First-principles data

compound, symmetry, case, method, remark, result
adsorbed Rh(CO)₄ on Rh(111) with preadsorbed O at 4.0 atoms/nm², -, surface cell area 1.01 nm², optB88-vdW//rev-vdW-DF2, "the same calculation in rev-vdW-DF2 missed its lab check on clean surfaces; a ligand is bound by another atom than usual; the layer rearranges into a higher form than its reference, and a lower one may exist; the search may have missed a lower arrangement of the layer", "reaction energy to form it from solid rhodium and gaseous CH₄, H₂O and H₂ 4.90 eV; change in adsorption energy relative to the clean surface (positive = weaker binding) 0.56 eV"
lone sodium atom on a free-standing one-layer 1T-PtS₂ membrane with one missing S atom in the top face, -, adsorbed from above, r²SCAN+rVV10, this method missed its lab check, z (mid-plane of the sheet = 0) 2.41 angstrom
amorphous Al₂O₃ on an amorphous InGaZnO₄ substrate, -, O atom (bonded to 2 Ga at 1.78 to 1.93 Å and 1 Al at 1.92 Å; 2.7 Å from the defect's centre; 0.7 Å into the amorphous InGaZnO4 from the interface) at an O vacancy with added F (charge +1; 2.3 Å into the amorphous InGaZnO4 from the interface) in a stack, PBEsol ΔSCF on HSE06 geometries, atoms' shifts narrowly missed their lab check; one small model of the interface, "O 1s BE shift (reference: mean peak position inside the amorphous InGaZnO₄, defect absent) 0.58 eV; O 1s initial-state shift with respect to the average binding energy in the interior of the amorphous InGaZnO₄ without the defect -0.12 eV; final-state contribution to the O 1s core-level shift relative to the mean line inside defect-free amorphous InGaZnO₄ 0.70 eV"
gas-phase reaction W(OH)6 → W(OH)5 + OH, -, -, ωB97M(2)//PBE0-D3(BJ), not checked against measurements, bond dissociation enthalpy (BDE) at 298 K 325.8 kJ mol⁻¹
"hydroxylated monoclinic HfO2(-111), with 2.3 terminal OH and 2.3 bridging OH per nm², after adsorbing 4.6 HF per nm²", -, 1.31 nm² cell, r²SCAN+rVV10, "a rebuilt layer, which a real surface needn't reach", highest occupied state of the slab relative to the vacuum level -6.51 eV; CBM of the slab vs. vacuum -1.64 eV
amorphous SiN:H network in which H makes up 20% of the atoms (Si₄₄N₆₂H₂₆ cell), -, "reaction Si-H + H2S → Si-SH + H2 of one molecule with one Si-H bond, at the bond site of the lowest-energy saddle point identified", PBE0-D3(BJ) on r²SCAN+rVV10 geometries, "barely checked against measurements; the glass is a bond-switching model; probably about 0.2 eV too low, to judge by coupled cluster on molecules", Ea (from the molecule's lowest state next to the bond) 1.82 eV
"reaction Si(OH)₃-SiH₃ + HF (Si-Si cleavage, aqueous, Si cluster model)", -, "3 added explicit waters, c(etchant) = 1 mol/L, along the associative path", PBE0-D3(BJ)/SMD//B3LYP-D4, this method missed its lab check, "complexation free energy at 25 °C (reactant complex minus separated reactants) 12.4 kJ mol⁻¹; free energy of TS1 with respect to the isolated reactants at 25 °C (Si–F formation with 2 H transfers) 51.9 kJ mol⁻¹; free energy of the adduct intermediate relative to the isolated reactants at 25 °C 36.8 kJ mol⁻¹; ΔG(25 °C) for separated reactants → TS2 (3 H transfers accompanying Si–Si cleavage) 73.0 kJ mol⁻¹; product-complex free energy at 25 °C, referenced to the free reactants -100.8 kJ mol⁻¹"
glassy InGaZnO₄, -, "O atom (bonded to 2 In and 1 Ga; 3.79 Å from the defect) at an O vacancy holding two H (charge +2; as one H on metal and a hydroxyl; the missing O was bonded to 3 In; nearest metals In at 2.0 Å, In at 2.1 Å, In at 2.3 Å, Zn at 3.1 Å and In at 3.2 Å)", r2SCAN, "not checked against measurements; a learned potential made the glass; without the cell's charged background, about 0.2 eV higher per unit of positive charge; with the core hole its sign may differ", "O 1s binding energy shift without final-state effects, relative to the O average in the defect-free film -0.36 eV; defect-induced initial-state shift in the O 1s binding energy of the same atom 0.03 eV"
amorphous HfO2 on monolayer MoS2, -, O atom (bonded to 1 O at 1.46 Å and 2 Hf at 2.17 to 2.18 Å; 0.0 Å from the defect's centre; 1.8 Å into the amorphous HfO2 from the interface) at an O dangling bond (backed by two Hf) (charge +1; 1.8 Å into the amorphous HfO2 from the interface) in a stack, r²SCAN ΔSCF on HSE06+D3(BJ) geometries, atoms' shifts narrowly missed their lab check; one small model of the interface, "O 1s BE shift (reference: mean peak position inside the amorphous HfO₂, defect absent) 2.54 eV"
O₂Si-back-bonded Si dangling bond near the SiO₂/Si(001) interface of model 2, -, "0.9 Å into the amorphous SiO2 from interface 1, total charge 0, reaction: Si• + HF → Si-F + H", HISS, "one path at one site in one model; the released atom ends up bonded, not free; an end point may not be fully relaxed; not checked against measurements", asymptotic reaction energy (separated reactants to separated products) -0.60 eV
amorphous In-Ga-Zn oxide (In:Ga:Zn = 3:1:2), -, "O atom (bonded to 2 In and 1 Ga; 3.38 Å from the defect) at interstitial H (charge -1; as a hydroxyl; nearest metals Zn at 2.5 Å, Ga at 2.9 Å, In at 2.9 Å, Ga at 2.9 Å and In at 3.0 Å)", r2SCAN, "such values missed their lab check; a learned potential made the glass; it may ionize in a larger cell; metals trap two of the electrons, and in HSE06 such forms are almost never as stable as charge +1", C_Q (e²qQ/h) of ¹⁷O 5.76 MHz; EFG asymmetry parameter η 0.46
gaseous Ru(PMe3), -, name: (trimethylphosphine)ruthenium, ωB97M-V//ωB97X-D3(BJ), "not checked against measurements; unsure, as CCSD(T) disagrees; spin-contaminated", EA_ad 0.24 eV
TiZn₂ Laves phase, -, -, optB88-vdW//rev-vdW-DF2, not checked against measurements, "ΔGf(200 °C), harmonic approximation -0.158 eV/atom; ΔGf(300 °C), harmonic approximation -0.152 eV/atom; ΔGf(400 °C), harmonic approximation -0.146 eV/atom"
the reaction RuCl(CO)2* → Ru(CO)2* + Cl* on Al-terminated RuAl(100), -, -, RPBE//rev-vdW-DF2, this method puts whole depositions too far uphill, ΔrE for separately adsorbed species -0.52 eV
"acetylacetone (enol) adsorbed on bare α-quartz SiO2(0001), closed by siloxane bridges", -, "molecular adsorption, coverage 0.70 nm⁻²", HSE06-D3//r²SCAN+rVV10, not checked against measurements, adsorbate binding energy Eb (more negative = stronger binding) -0.55 eV
a free-standing (101) film of 6 cation layers cut from tetragonal (P42/nmc) HfO2, -, "indexed on a 3.6 × 3.6 × 5.2 Å cell, bare, doped with 2 Dy for Hf and 1 O vacancy per 45 Å² cell, dopants in the middle layers", LDA on r²SCAN+rVV10 geometries, not checked against measurements; the doped film is only metastable, solution energy (taking up bixbyite Dy2O3 and giving off monoclinic HfO2) -0.243 eV per Dy; size of the change in the vacuum-level discontinuity caused by doping 0.36 eV
CHCCHCCCHCHO adsorbate on Ru(101̄1), -, -, optB88-vdW//rev-vdW-DF2, the same calculation in rev-vdW-DF2 missed its lab check, "adsorption energy ΔE_ads (exothermic negative) -7.22 eV; formation energy relative to CH₄(g), H₂O(g) and H₂(g) 6.29 eV"
silicon substituted for scandium at the coincidence-site-lattice (CSL) interface of Al₃Sc(111) and Ti(0001), -, "substitutional Sc site, distance to interface 3.6 Å, area per solute atom 0.87 nm², surface unit cell ratio 1:4, rotation angle 0°, Ti strain -1.6% and -1.6%", r2SCAN, "not checked against measurements; an idealized interface, with no sites tried inside the Ti", energy change on moving the solute from a substitutional site in bulk Al₃Sc to the segregation site -0.17 eV
clean germanium (001) surface with a 2×1 reconstruction, -, "reaction Ga (second layer) + Ge (top layer) → Ga (top layer) + Ge (second layer) (direct exchange between the top two layers; the two bonded atoms swap places directly, with no adatom or vacancy to help), 2.56 nm² surface cell", r²SCAN+rVV10, not checked against measurements, "Ea 1.17 eV; energy barrier of the reverse step 1.43 eV; ΔE‡_overall, largest rise from any state to a subsequent one 1.17 eV"
the gas-phase ion-pair formation e⁻ + PF4 → PF3⁺ + F⁻ + e⁻, -, -, B2GP-PLYP-D3(BJ)//ωB97X-D3(BJ), not checked against measurements, thermochemical threshold at 0 K 10.25 eV
diamond cubic Si, Fd3̄m, "nearest-neighbor Vac(Si)–Bi(Si) pair, overall spin moment 2 μB when the defect charge is +1, 1 μB when it is 0", DD-r²SCAN, the spin is unsure; may be a broken-symmetry spin state, E(0/+) - E_VBM 0.13 eV; E_CBM - E(0/+) 1.02 eV
a 6-atom Pt cluster on Co(0001), -, lowest flat-lying form, RPBE, -, minimum Pt–Pt distance within the cluster 2.66 angstrom; minimum distance to surface Co atoms 2.48 angstrom; cluster net charge from Bader analysis -1.85 e; cluster net spin magnetic moment from Hirshfeld analysis 2.7 μ_B; cluster adhesion energy referenced to the unrelaxed gas-phase cluster in its supported shape (positive means bound) 12.49 eV
YNiAl3, Pnma, "r2SCAN structure, axes b < a < c", PBEsol, -, ballistic conductance per unit area across the (111) plane 0.532 ×10¹⁵ S/m²
an isolated pair of neutral Mn and Ta atoms, -, "lowest electronic state found, relative to the separate atoms", scalar-relativistic Hartree-Fock, "not checked against measurements; lacks spin-orbit coupling, which matters here", interatomic potential at 1 Å 127.9 eV; interatomic potential at 1.1 Å 78.01 eV; interatomic potential at 1.2 Å 48.81 eV; interatomic potential at 1.3 Å 31.49 eV; interatomic potential at 1.4 Å 20.94 eV; interatomic potential at 1.5 Å 14.42 eV
bare Mo(110), -, "diethylzinc adsorbed on a full inhibitor layer of (dimethylamino)trimethylsilane (bound by SiMe3(NMe2) → SiC5H14N* + ½ H2; 2.0 per nm²), less one molecule per cell,, 1.54 nm² cell", r²SCAN+rVV10, -, d_min(Zn_molecule–Mo_surface) 2.57 angstrom; precursor Zn height above the top non-hydrogen atom of the undisturbed layer -2.7 angstrom; sum of the Bader net atomic charges over the adsorbed molecule -0.51 e
the reaction Ru(acac)3* + H* → Ru(acac)2* + Hacac* on Ru/Si-terminated CsCl-type RuSi(110), -, "Hacac: acetylacetone (enol), acac: acetylacetonate", harmonic transition-state theory on RPBE//rev-vdW-DF2, "the path may rise further; only an estimate, as no saddle converged", "base-10 logarithm of the per-site forward rate constant in s⁻¹ at 200 °C and unit coverages 6.4; base-10 logarithm of the per-site forward rate constant in s⁻¹ at 300 °C and unit coverages 7.7; base-10 logarithm of the per-site forward rate constant in s⁻¹ at 400 °C and unit coverages 8.5; log10 of the reverse rate constant in s⁻¹ at 300 °C, per site at unit coverages 0.2"
ligand redistribution Pt(CH₃)₂(CO)₂(g) + BH₃(g) → PtH(CH₃)(CO)₂(g) + BH₂CH₃(g), -, -, PBE0-D3(BJ)//ωB97X-D3(BJ), not checked against measurements, "enthalpy of activation at 298 K (singlet pathway, from separated reactants) -6.9 kJ mol⁻¹"
an isolated pair of neutral Zn and Pd atoms, -, "lowest electronic state found, classical scattering by the repulsive part of the potential, by centre-of-mass energy", scalar-relativistic Hartree-Fock, not checked against measurements, σMT(E = 100 eV) 4.32 Å²; σMT(E = 300 eV) 2.69 Å²; σMT(E = 1000 eV) 1.46 Å²; σMT(E = 3000 eV) 0.793 Å²
rutile cell of 8 TiO₂ formula units with 1 Ti replaced with Ga and 1 Li inserted interstitially, -, "lowest-energy configuration found, zero stress, space group P1̄, axes of the ideal rutile cell with a ≤ b", r²SCAN+rVV10, not checked against measurements, "cell parameter a 4.555 angstrom; unit-cell edge length b 4.688 angstrom; lattice parameter c 2.940 angstrom; V_cell/Z 31.39 Å3; max(abs(α − 90°), abs(β − 90°), abs(γ − 90°)) 0.3 °"
wurtzite AlN, P6₃mc, "K(Al), q = -2, defect density 1×10²⁰ cm⁻³, without phonon-carrier scattering, orientational average", r²SCAN + T-matrix and Boltzmann transport, this method missed its lab check on dopants that give free carriers; the defect's scattering is probably a little low, lattice thermal conductivity at room temperature with defect scattering from force-constant changes only 130 W/mK
polar orthorhombic Hf₀.₅Zr₀.₅O₂ (space group 29) with cation-site Gd at 18.8% and compensating O vacancies on 4.69% of the O sublattice, -, "zero external stress, random alloy modelled by one Hf₁₃Zr₁₃Gd₆O₆₁ SQS", r²SCAN+rVV10, the polar phase is strongly distorted; a more distorted form of the stress-free polar phase is lower, cell volume normalised by the number of cation sites 34.78 Å3; avg. polar displacement of anions vs. ideal fluorite lattice sites 0.227 angstrom
defect complex of an oxygen vacancy and an added nitrogen atom near the a-HfO₂/a-In₃GaZn₂O₈ heterointerface, -, 0.1 angstroms inside the HfO₂ (amorphous) from interface 1, HSE06, one site in one model, "net spin moment, q = +3 0.00 μ_B; distance from the N atom to its nearest bonded neighbor, O, in the +3 charge state 1.406 angstrom; IAO charge on the nitrogen atom (q = +3) -0.15 e"